Simulation summary

non-spin-polarized r²SCAN+rVV10//rev-vdW-DF2 predicts that the reaction CH2OH* → CH2* + OH* on ε-TaN(10-11) (remark: the same calculation in rev-vdW-DF2 missed its lab check; these minima needn't be the lowest) has a forward barrier from the local minimum just before the transition state of 0.461 eV and a reverse barrier from the local minimum just after the transition state of 1.317 eV.
ωB97M(2)//PBE0-D3(BJ) gives the gas-phase reaction GaMe2(NH2) → GaMe2 + NH2 (remark: not checked against measurements) a bond dissociation enthalpy at 298 K of 397.8 kJ/mol.
rev-vdW-DF2 predicts that HI on the Si-terminated IrSi(011) surface (axes b < a < c) (remark: this method missed its lab check; some starts fell apart, so it may be short-lived) has an adsorption energy (negative if bound) of -0.43 eV.
r²SCAN+rVV10//rev-vdW-DF2 predicts that the O-transfer step from adsorbed RhO(CH2CHCHCH2) to the Rh(111) surface, RhO(CH2CHCHCH2)* → Rh(CH2CHCHCH2)* + O* (remark: the same calculation in rev-vdW-DF2 missed its lab check; the saddle has no imaginary mode on a rigid slab; DFT didn't follow the whole path; the slab's lower magnetic state isn't used) has an activation barrier from the adsorbed reactant of 0.03 eV.
r2SCAN meta-GGA gives cubic CoSi2 (cobalt disilicide) in Fm-3m, No. 225 (CaF2-type, (100) biaxial tension, equal in-plane strains, zero out-of-plane normal stress) (remark: past the first instability in r2SCAN) a distance between the Si-Si neighbours that the load stretches most (at 14% biaxial strain) of 3.028 Å, a distance between the Si-Si neighbours that the load stretches most (at 16% biaxial strain) of 3.081 Å, a distance between the Si-Si neighbours that the load stretches most (at 18% biaxial strain) of 3.135 Å, a distance between the Si-Si neighbours that the load stretches most (at 20% biaxial strain) of 3.188 Å, a distance between the Si-Si neighbours that the load stretches most (at 22% biaxial strain) of 3.241 Å and a distance between the Si-Si neighbours that the load stretches most (at 24% biaxial strain) of 3.294 Å.
r2SCAN meta-GGA gives the Fd-3m germanium host with carbon impurities at 3.12% occupancy of the Ge site (1.4×10²¹ cm⁻³) (periodic dopants in charge state q = 0, undoped lattice parameters from r2SCAN, w/o SOC, CB edge taken as Ec(L)) (remark: the same calculation in HSE06 missed its lab check; other states lie between the host-like edges; the band edge that is followed isn't the host's outermost in this method; the doped cell is a semimetal) a calculated change in the band gap on doping (between the host-like band edges) of -0.120 eV.
HSE06 on r²SCAN geometries predicts that an In atom (neighbours O at 2.08, 2.11, 2.14, 2.18 and 2.30 Å; nearest metal In at 3.21 Å; 2.23 Å from the defect) at an O vacancy (charge +1; the missing O was bonded to 4 In; nearest metals In at 1.9 Å, In at 2.2 Å, In at 2.2 Å, In at 2.7 Å and In at 4.0 Å) in In2O3 in the amorphous state (remark: not checked against measurements; a learned potential made the glass; it may ionize in a larger cell; this method's Ga and In couplings were 30 to 70% too small in two measured radicals; the isotropic part lacks core polarization; this form is never the stable one in HSE06) has an isotropic ¹¹⁵In hyperfine coupling of 87.0 MHz, a principal ¹¹⁵In hyperfine value (smallest in size) of 78.0 MHz, a principal ¹¹⁵In hyperfine value (middle in size) of 80.0 MHz and a principal ¹¹⁵In hyperfine value (largest in size) of 103 MHz.
BEEF-vdW on rescaled rev-vdW-DF2 geometries predicts that atomic H on the Al(111) surface (2.0 H atoms/nm², most stable site) (remark: the same calculation in rev-vdW-DF2 missed its lab check on pure metals) has an adsorption energy (H taken from gaseous ½ H2, negative if exothermic) of 0.35 eV.
DD-PBE0 on HSE06 geometries gives a nearest-neighbor v_Ge–F_i pair in zinc blende SiGe (an ordered alloy, charge -2, spin 1/2, about Cs symmetry, nucleus: Si with 4 Ge at 2.39 to 2.41 Å, 2.39 Å from the atom with the most spin, mean of 2 alike) (remark: the isotropic part lacks core polarization) an isotropic ²⁹Si hyperfine coupling a of -10.1 MHz and an axial ²⁹Si hyperfine coupling b (A∥ = a + 2b) of -2.33 MHz.
PBEsol (partly with r²SCAN force constants) + T-matrix and Boltzmann transport gives Ga_Al in alpha-aluminum(III) oxide in R-3c, No. 167 (N_defect = 1E+20 cm-3, zero defect charge) (remark: the same calculation in r2SCAN missed its lab check) a mean phonon-defect scattering rate (2 THz) of 0.27 ns⁻¹, a mean phonon-defect scattering rate (3 THz) of 2.0 ns⁻¹, a mean phonon-defect scattering rate (4 THz) of 12 ns⁻¹, a mean phonon-defect scattering rate (6 THz) of 170 ns⁻¹, a mean phonon-defect scattering rate (8 THz) of 78 ns⁻¹ and a mean phonon-defect scattering rate (12 THz) of 45 ns⁻¹.
DD-PBE0 on r²SCAN+rVV10 geometries gives magnesium-doped anatase TiO2 (8 f.u. cell, 1 Ti → Mg, 1 additional Mg inserted interstitially) (stress-free P1 structure, lowest-energy arrangement identified) (remark: not checked against measurements) a calculated band gap of 3.61 eV.
DLPNO-CCSD(T)/CBS//B3LYP-D4 plus ωB97M-V/SMD solvation predicts that the aqueous cleavage of the Si-N bond of Si(OH)3-NHSiH3 (a cluster model of silicon nitride) by HF (3 further explicit waters, etchant at 1 mol/L, associative path) (remark: this method missed its lab check) has a Gibbs energy of the reactant complex relative to the separated reactants (25 °C) of 23.5 kJ/mol, a Gibbs energy of the first transition state relative to the separated reactants (Si-F forms, 25 °C) of 53.7 kJ/mol, a Gibbs energy of the intermediate relative to the separated reactants (adduct, 25 °C) of -13.3 kJ/mol, a Gibbs energy of the second transition state relative to the separated reactants (Si-N breaks, 25 °C) of -3.1 kJ/mol and a Gibbs energy of the product complex relative to the separated reactants (25 °C) of -38.4 kJ/mol.
r²SCAN+rVV10//rev-vdW-DF2 gives Ni(acac)2 adsorbed on Ni/Si-terminated NiSi(111) precovered with 2.6 H per nm² (1.54 nm² cell, acac: acetylacetonate) (remark: the same calculation in rev-vdW-DF2 missed its lab check on clean surfaces; it binds differently on the clean surface) a change in adsorption energy from the clean surface (positive if weaker) of 0.33 eV.
harmonic transition-state theory on optB88-vdW//rev-vdW-DF2 predicts that the reaction SiC* → C* + Si* on Si-terminated NbSi2(10-12) (remark: the same calculation in rev-vdW-DF2 missed its lab check on barriers) has a log10 of the forward rate constant in s⁻¹ (200 °C) of -1.4, a log10 of the forward rate constant in s⁻¹ (300 °C) of 1.1, a log10 of the forward rate constant in s⁻¹ (400 °C) of 2.9 and a log10 of the backward rate constant in s⁻¹ (300 °C, per site at unit coverages) of 8.1.
LC-ωPBE-D3(BJ)/SMD//B3LYP-D4 predicts that Ge-O bond breaking by F⁻(aq) in GeO2 modeled as a Ge(OH)2F-OGe(OH)3 cluster (with 3 extra explicit water molecules and 1 M etchant, via an associative route) (remark: this method missed its lab check) has a Gibbs energy of the reactant complex relative to the separated reactants (25 °C) of 5.1 kJ/mol, a Gibbs energy of the first transition state relative to the separated reactants (Ge-F forms, 25 °C) of 16.2 kJ/mol, a Gibbs energy of the first intermediate relative to the separated reactants (adduct, 25 °C) of -18.6 kJ/mol, a Gibbs energy of the second transition state relative to the separated reactants (Ge-O forms, 25 °C) of 12.8 kJ/mol, a Gibbs energy of the second intermediate relative to the separated reactants (adduct, 25 °C) of 1.8 kJ/mol and a Gibbs energy of the third transition state relative to the separated reactants (2 H transfers, 25 °C) of 32.2 kJ/mol.
r²SCAN with half a core hole predicts that an O atom (neighbours In at 2.05 Å (which has 5 O), In at 2.09 Å (5 O), In at 2.18 Å (6 O); 2.54 Å from the defect) at an O vacancy (charge 0; the missing O was bonded to 4 In; nearest metals In at 1.9 Å, In at 2.1 Å, In at 2.2 Å, In at 2.4 Å and Zn at 3.5 Å) in amorphous In-Zn-O with In:Zn = 1:1 (1 eV broadening, energies calibrated against the measured ZnO peak) (remark: not checked against measurements; a learned potential made the glass; it may ionize in a larger cell) has a peak cross-section of the O K-edge absorption (1st of 3 peaks) of 0.92 Mb, a peak cross-section of the O K-edge absorption (2nd of 3 peaks) of 0.97 Mb and a peak cross-section of the O K-edge absorption (3rd of 3 peaks) of 0.43 Mb.
rev-vdW-DF2//r²SCAN+rVV10 gives the reaction Ru(tmm)(CO)3 → Ru(tmm)(CO)2* + CO* (Ru(tmm)(CO)3 = tricarbonyl(trimethylenemethane)ruthenium) at a full inhibitor layer of diethyl sulfide (bound by Et2S → C4H9S* + ½ H2; 2.7 per nm²), less one molecule per cell, on clean Cu(111) surface (lateral cell area: 1.48 nm²) (remark: not checked against measurements; the inhibitors move aside, over an unknown barrier) a transition-state energy (relative to the separated reactants) of 0.18 eV, an activation barrier (from the adsorbed state) of 0.40 eV, a shift of the transition-state energy by the inhibitor (inhibited less uninhibited surface, each at its best site) of 0.24 eV and a reaction energy (from the separated reactants to the adsorbed products) of -0.52 eV.
HSE06 hybrid DFT gives O vacancy with added N near the amorphous Al2O3/amorphous InGa3Zn2O8 interface (0.8 Å deep in a-InGa3Zn2O8, measured from interface 2) (remark: one site in one model; this method missed its lab check) an isotropic N-14 hyperfine coupling of the atom with the most spin (charge state +2) of 37.6 MHz.
PBEsol + Boltzmann transport with a constant mean free path gives orthorhombic La2Ni2In in Pbam, No. 55 (r2SCAN-optimized geometry with lattice parameters c < a < b) (remark: the same calculation in r2SCAN missed its lab check; so anisotropic that a polycrystal's value can lie far from the mean) an ordinary weak-field Hall coefficient at 295 K (negative if electron-like) (field along a) of 0.594 ×10⁻¹⁰ m³/C, an ordinary weak-field Hall coefficient at 295 K (negative if electron-like) (field along b) of -0.871 ×10⁻¹⁰ m³/C, an ordinary weak-field Hall coefficient at 295 K (negative if electron-like) (field along c) of -10.7 ×10⁻¹⁰ m³/C and an ordinary weak-field Hall coefficient at 295 K (negative if electron-like) (averaged over directions) of -3.66 ×10⁻¹⁰ m³/C.
ωB97M-V//PBE0-D3(BJ) gives the gas-phase reaction GaMe2(NiPr2) → GaMe2(NHiPr) + propene (remark: not checked against measurements) an activation enthalpy at 298 K (one step) of 272.7 kJ/mol, a Gibbs energy of activation at 298 K and 1 bar (one step) of 272 kJ/mol, a Gibbs energy of activation at 500 K and 1 bar (one step) of 272 kJ/mol and a Gibbs energy of activation at 700 K and 1 bar (one step) of 273 kJ/mol.
PBEsol on r²SCAN+rVV10 geometries predicts that a free-standing (110) film of 8 cation layers cut from monoclinic (P21/c) HfO2 (with 1 H2O taken up on each face per 38 Å² cell) (remark: the same calculation in r2SCAN+rVV10 missed its lab check) has a surface energy (mean of both faces, relative to the crystal and free H2O at 0 K) of 0.72 J/m² and an energy change from the bare film (per H2O taken up, negative if favorable) of -1.904 eV.
rev-vdW-DF2 predicts that AlH2(N(CH3)2)* on mixed Al/Co-terminated CoAl(110) has a shortest bond from adsorbate Al to surface Co of 2.33 Å, a shortest bond from adsorbate Al to surface Al of 2.80 Å, a shortest bond from adsorbate H to surface Co of 1.53 Å, a Al-N bond length within the adsorbate of 1.78 Å, a C-N bond length within the adsorbate of 1.45 Å and a Al-H bond length within the adsorbate of 1.97 Å.
r2SCAN meta-GGA predicts that an In atom (bonded to 5 O; 2.84 Å from the defect) at interstitial H (charge -1; as H on metal; nearest metals Zn at 1.6 Å, In at 2.1 Å, Ga at 2.7 Å, In at 2.8 Å and In at 3.3 Å) in a-InGaZnO (In:Ga:Zn = 2:2:1) (remark: not checked against measurements; a learned potential made the glass; usually not the lowest form at this charge; includes a lasting rearrangement of the glass; without the cell's charged background, about 0.2 eV higher per unit of positive charge; with the core hole its sign may differ) has an initial-state In 1s binding-energy shift (relative to its element's mean in the defect-free film) of 0.17 eV and an initial-state In 1s binding-energy shift (relative to the same atom without the defect) of 0.02 eV.
HSE06 + Boltzmann transport with a constant relaxation time predicts that HfRuGe in P-62m (r2SCAN structure) (remark: the same calculation in r2SCAN missed its lab check on Hall coefficients for a constant mean free path; a component's sign depends on the scattering that is assumed; so anisotropic that a polycrystal's value can lie far from the mean) has an ordinary weak-field Hall coefficient at 295 K (negative if electron-like) (field along a) of 0.069 ×10⁻¹⁰ m³/C, an ordinary weak-field Hall coefficient at 295 K (negative if electron-like) (field along c) of -12.4 ×10⁻¹⁰ m³/C and an ordinary weak-field Hall coefficient at 295 K (negative if electron-like) (averaged over directions) of -4.09 ×10⁻¹⁰ m³/C.
RPBE ΔSCF on r²SCAN+rVV10 geometries gives an N atom (in H5N2, which has no bond to the surface; bonded to 3 H and N; donating 2 H bonds to O) of reacted N2H4 (turned into H5N2 (with H from the slab, with no bond to the surface)) on O/TiN(111) (1 ML in bulk-continuation N sites, 1/3 of the O present as OH) (surface concentration Γ = 1.08 nm⁻²) (remark: not checked against measurements; an idealized termination; other products may be lower; a charge-transfer final state, so the main line may lie higher) a core-level N 1s binding-energy shift (relative to N bonded to 2 H and N in gaseous N2H4, after adding the adsorbate-free surface's work function) of 0.26 eV.
r²SCAN+rVV10 gives RuO4 on the clean rutile SnO2(110) surface (adsorbed as the whole molecule, 0.78 per square nanometre) (remark: not checked against measurements; depends on the slab's thickness) an adsorption energy (negative if bound) of -1.39 eV.
HSE06 hybrid DFT predicts that Rh_Si in α-trisilicon tetranitride in P31c, No. 159 (6c site, 4-fold coordinated by nitrogen, average site–N distance 1.74 Å) (remark: less sure for a partly filled d or f shell; the host's gap may be too narrow) has a transition level above valence band (+1/0) of 1.55 eV, a transition level below conduction band (+1/0) of 4.58 eV, a transition level above valence band (0/-1) of 2.62 eV, a transition level below conduction band (0/-1) of 3.51 eV, a transition level above valence band (-1/-2) of 3.90 eV and a transition level below conduction band (-1/-2) of 2.23 eV.
optB88-vdW//r²SCAN+rVV10 predicts that the reaction Mo(cht)(CO)3 → Mo(cht)(CO)2* + CO* (Mo(cht)(CO)3 = tricarbonyl(cycloheptatriene)molybdenum) on clean W(110) surface (lateral cell area: 1.13 nm²) (remark: r2SCAN+rVV10 missed its lab check on barriers; the adsorbed molecule has a nearly broken bond) has an activation barrier (from the adsorbed state) of 0.50 eV.
DD-PBE0 on HSE06 geometries predicts that a nearest-neighbor Fe_Ga–v_N pair in hexagonal gallium mononitride (charge 0, spin 2, about Cs symmetry, nucleus: Ga with 4 N at 1.95 Å, 3.22 Å from the atom with the most spin) has a quadrupole coupling eQVzz/h of ⁶⁹Ga of -3.37 MHz and a net spin on the atom (in its Voronoi cell) of 0.008 electrons.
r²SCAN-D4/SMD//B3LYP-D4 with no outer waters predicts that the aqueous conversion of [Ru(OH)5(H2O)]⁻ (octahedral, triplet) to [Ru(OH)5]⁻ (trigonal bipyramidal, singlet) (stoichiometry completed with H₂O(l)) (remark: not checked against measurements) has a standard Gibbs energy change at 25 °C of 32.0 kJ/mol.
HISS gives interstitial F in amorphous In-Ga-Zn oxide (In:Ga:Zn = 3:1:1) (mean over sites, Fermi level at the conduction band minimum, against ½F2) (remark: a learned potential made the glass; not checked against measurements) a formation energy (charge -1) of -3.53 eV.
r²SCAN ΔSCF predicts that an O atom (of a hydroxyl; neighbours In at 2.23 Å (which has 5 O), In at 2.27 Å (6 O), In at 2.43 Å (6 O); H at 0.980 Å; 0.98 Å from the defect) at an O vacancy holding two H (charge +2; as one H on metal and a hydroxyl; the missing O was bonded to 2 In and 1 Ga; nearest metals Ga at 1.9 Å, In at 2.3 Å, In at 2.3 Å, Ga at 3.6 Å and In at 3.7 Å) in amorphous In-Ga oxide (In:Ga = 1:1) (remark: a learned potential made the glass; without the cell's charged background, about 0.2 eV higher per unit of positive charge) has a core-level O 1s binding-energy shift (relative to its element's mean in the defect-free film) of 1.47 eV.